hexagonal Mo1 Ni1 P2 (space group P6<sub>3</sub>/mmc), neutral molybdenum-on-phosphorus antisite (MoP), 32-atom cell, chemical potentials of the pure elements by GGA-PBE → formation energy E<sub>f</sub> 3.73 eV